Q: What does r2SCAN+rVV10 give for (NH$_{4}$)$_{2}$Zn$_{2}$P$_{6}$O$_{18}$·8H$_{2}$O (P$\bar{1}$)?
A: The modulus of elasticity in shear is 16.7 GPa, the E is 43.9 GPa, the Poisson's ratio σ is 0.31, the mass density is 2.34 g/cm^3, the bulk modulus is 39.0 GPa and the A$_{U}$ is 1.1.

Q: What does r2SCAN give for Co$_{6}$Hf$_{2}$Mn (Fmmm)?
A: The modulus of elasticity in shear is 87.5 GPa, the E is 224 GPa, the Poisson's ratio σ is 0.28, the mass density is 10.7 g/cm^3, the bulk modulus is 170 GPa and the A$_{U}$ is 0.21.

Q: What does r2SCAN give for Ba3Rh4Ga4 (I-43m)?
A: The modulus of elasticity in shear is 28.2 GPa, the E is 75.8 GPa, the Poisson's ratio σ is 0.34, the mass density is 7.44 g/cm^3, the bulk modulus is 80.7 GPa and the A$_{U}$ is 0.00.

Q: What does r2SCAN give for Ba$_{3}$Sn$_{5}$ (Cmcm)?
A: The modulus of elasticity in shear is 19.7 GPa, the E is 49.1 GPa, the Poisson's ratio σ is 0.25, the mass density is 5.86 g/cm^3, the bulk modulus is 32.2 GPa and the A$_{U}$ is 0.10.

Task: estimate the r2SCAN result for Ca$_{2}$In$_{8}$Mg (P4/mmm).
Answer: modulus of elasticity in shear 16.5 GPa, E 43.7 GPa, Poisson's ratio σ 0.32, mass density 5.91 g/cm^3, bulk modulus 40.4 GPa and A$_{U}$ 1.2

Q: What does r2SCAN give for GaNbRhRu (I$\bar{4}$m2)?
A: The modulus of elasticity in shear is 92.7 GPa, the E is 246 GPa, the Poisson's ratio σ is 0.33, the mass density is 10.3 g/cm^3, the bulk modulus is 238 GPa and the A$_{U}$ is 0.58.

Task: estimate the r2SCAN result for CoGa$_{2}$La (Cmcm).
Answer: modulus of elasticity in shear 28.3 GPa, E 76.0 GPa, Poisson's ratio σ 0.34, mass density 7.48 g/cm^3, bulk modulus 70.0 GPa and A$_{U}$ 3.1

Q: What does r2SCAN give for BaNb$_{4}$O$_{6}$ (P4/mmm)?
A: The modulus of elasticity in shear is 121 GPa, the E is 302 GPa, the Poisson's ratio σ is 0.25, the mass density is 6.96 g/cm^3, the bulk modulus is 200 GPa and the A$_{U}$ is 0.30.

Q: What does r2SCAN give for Cu$_{2}$Hf$_{3}$Zn$_{7}$ (R$\bar{3}$m)?
A: The modulus of elasticity in shear is 62.2 GPa, the E is 161 GPa, the Poisson's ratio σ is 0.29, the mass density is 10.2 g/cm^3, the bulk modulus is 129 GPa and the A$_{U}$ is 0.03.

Q: What does r2SCAN+U give for CaMoO$_{6}$Y$_{2}$ (P1)?
A: The modulus of elasticity in shear is 59.7 GPa, the E is 157 GPa, the Poisson's ratio σ is 0.31, the mass density is 4.97 g/cm^3, the bulk modulus is 135 GPa and the A$_{U}$ is 0.24.

Q: What does r2SCAN+U give for MnO$_{4}$RbV (P6$_{3}$)?
A: The modulus of elasticity in shear is 12.6 GPa, the E is 33.6 GPa, the Poisson's ratio σ is 0.33, the mass density is 3.42 g/cm^3, the bulk modulus is 32.5 GPa and the A$_{U}$ is 0.08.

Task: estimate the r2SCAN result for GaMg$_{5}$Pt$_{6}$ (Immm).
Answer: modulus of elasticity in shear 71.9 GPa, E 186 GPa, Poisson's ratio σ 0.29, mass density 12.3 g/cm^3, bulk modulus 148 GPa and A$_{U}$ 0.45

Q: What does r2SCAN give for AgTe2F9 (P-1)?
A: The modulus of elasticity in shear is 11.4 GPa, the E is 30.2 GPa, the Poisson's ratio σ is 0.32, the mass density is 4.94 g/cm^3, the bulk modulus is 26.7 GPa and the A$_{U}$ is 0.67.

Task: estimate the r2SCAN result for Cu$_{3}$O$_{16}$P$_{4}$Sr$_{3}$ (P2$_{1}$/c).
Answer: modulus of elasticity in shear 40.6 GPa, E 102 GPa, Poisson's ratio σ 0.26, mass density 4.04 g/cm^3, bulk modulus 69.5 GPa and A$_{U}$ 0.29

Task: estimate the r2SCAN result for Cr$_{4}$V$_{5}$Zn (P4/mmm).
Answer: modulus of elasticity in shear 54.0 GPa, E 142 GPa, Poisson's ratio σ 0.31, mass density 6.77 g/cm^3, bulk modulus 125 GPa and A$_{U}$ 0.35

Task: estimate the r2SCAN+rVV10 result for CuSb$_{2}$Sr$_{6}$ (P$\bar{6}$2m).
Answer: modulus of elasticity in shear 18.1 GPa, E 45.0 GPa, Poisson's ratio σ 0.24, mass density 4.26 g/cm^3, bulk modulus 28.8 GPa and A$_{U}$ 0.07

Q: What does r2SCAN+rVV10 give for PoY (Fm$\bar{3}$m)?
A: The modulus of elasticity in shear is 16.3 GPa, the E is 44.8 GPa, the Poisson's ratio σ is 0.37, the mass density is 7.90 g/cm^3, the bulk modulus is 59.8 GPa and the A$_{U}$ is 31.

Q: What does r2SCAN give for In$_{12}$RhY$_{4}$ (Im$\bar{3}$m)?
A: The modulus of elasticity in shear is 37.6 GPa, the E is 95.7 GPa, the Poisson's ratio σ is 0.27, the mass density is 7.50 g/cm^3, the bulk modulus is 70.0 GPa and the A$_{U}$ is 0.01.

Task: estimate the r2SCAN result for RhZnGa (Pmmm).
Answer: modulus of elasticity in shear 58.7 GPa, E 153 GPa, Poisson's ratio σ 0.31, mass density 7.91 g/cm^3, bulk modulus 129 GPa and A$_{U}$ 2.0

Task: estimate the r2SCAN result for C$_{2}$K$_{2}$Pd (P$\bar{3}$m1).
Answer: modulus of elasticity in shear 16.2 GPa, E 42.5 GPa, Poisson's ratio σ 0.31, mass density 2.91 g/cm^3, bulk modulus 28.0 GPa and A$_{U}$ 12

Task: estimate the r2SCAN result for Cu$_{4}$Pt$_{7}$Rh (P$\bar{3}$m1).
Answer: modulus of elasticity in shear 81.4 GPa, E 219 GPa, Poisson's ratio σ 0.34, mass density 16.9 g/cm^3, bulk modulus 232 GPa and A$_{U}$ 0.84

Task: estimate the r2SCAN result for AgDySn (P6$_{3}$mc).
Answer: modulus of elasticity in shear 46.2 GPa, E 116 GPa, Poisson's ratio σ 0.26, mass density 9.13 g/cm^3, bulk modulus 78.2 GPa and A$_{U}$ 0.18

Q: What does r2SCAN give for BaGaSnZn$_{2}$ (I4mm)?
A: The modulus of elasticity in shear is 28.4 GPa, the E is 71.8 GPa, the Poisson's ratio σ is 0.26, the mass density is 6.37 g/cm^3, the bulk modulus is 50.7 GPa and the A$_{U}$ is 0.08.

Q: What does r2SCAN give for La$_{5}$Mg$_{24}$ (I$\bar{4}$3m)?
A: The modulus of elasticity in shear is 15.5 GPa, the E is 40.5 GPa, the Poisson's ratio σ is 0.31, the mass density is 2.80 g/cm^3, the bulk modulus is 35.0 GPa and the A$_{U}$ is 0.33.

Q: What does r2SCAN give for F$_{6}$GaIn (R$\bar{3}$)?
A: The modulus of elasticity in shear is 33.5 GPa, the E is 73.2 GPa, the Poisson's ratio σ is 0.09, the mass density is 4.78 g/cm^3, the bulk modulus is 24.7 GPa and the A$_{U}$ is 3.9.

Q: What does r2SCAN give for F$_{5}$NSr$_{4}$ (Immm)?
A: The modulus of elasticity in shear is 31.3 GPa, the E is 80.1 GPa, the Poisson's ratio σ is 0.28, the mass density is 4.17 g/cm^3, the bulk modulus is 60.8 GPa and the A$_{U}$ is 0.50.

Task: estimate the r2SCAN+rVV10 result for AuSbSr$_{2}$ (Fm$\bar{3}$m).
Answer: modulus of elasticity in shear 25.7 GPa, E 64.3 GPa, Poisson's ratio σ 0.25, mass density 6.82 g/cm^3, bulk modulus 42.8 GPa and A$_{U}$ 0.36

Task: estimate the r2SCAN result for Ge$_{4}$La$_{10}$N$_{3}$ (I4/mmm).
Answer: modulus of elasticity in shear 35.5 GPa, E 90.8 GPa, Poisson's ratio σ 0.28, mass density 6.40 g/cm^3, bulk modulus 69.2 GPa and A$_{U}$ 0.42

Task: estimate the r2SCAN+rVV10 result for C$_{10}$H$_{11}$CrNO$_{2}$ (P2$_{1}$/m).
Answer: modulus of elasticity in shear 5.4 GPa, E 14.1 GPa, Poisson's ratio σ 0.31, mass density 1.56 g/cm^3, bulk modulus 12.3 GPa and A$_{U}$ 0.61

Task: estimate the r2SCAN result for B$_{2}$Co$_{3}$Tb (P6/mmm).
Answer: modulus of elasticity in shear 139 GPa, E 340 GPa, Poisson's ratio σ 0.23, mass density 9.19 g/cm^3, bulk modulus 208 GPa and A$_{U}$ 0.08

Q: What does r2SCAN give for aluminum orthophosphate (C2)?
A: The modulus of elasticity in shear is 17.1 GPa, the E is 34.1 GPa, the Poisson's ratio σ is 0.00, the mass density is 2.09 g/cm^3, the bulk modulus is 10.7 GPa and the A$_{U}$ is 2.4.
When AlPO4 (berlinite, P3121) is measured, the bulk modulus is 36 GPa (single crystal, isothermal, pressure derivative assumed 4, static compression). When AlPO4 (trigonal, P3121) is measured, the density is 2.56 g/cm³ (single crystal, 298 K). When AlPO4 (α-quartz type, P3121) is measured, the shear modulus is 33.02 GPa (298 K, Hill average from single-crystal constants, ultrasonic pulse) and the Poisson's ratio is 0.09 (298 K, Hill average from single-crystal constants, ultrasonic pulse).

Task: estimate the r2SCAN result for Ag$_{2}$NbS$_{4}$V (P$\bar{6}$m2).
Answer: modulus of elasticity in shear 33.5 GPa, E 88.7 GPa, Poisson's ratio σ 0.32, mass density 5.49 g/cm^3, bulk modulus 77.1 GPa and A$_{U}$ 5.6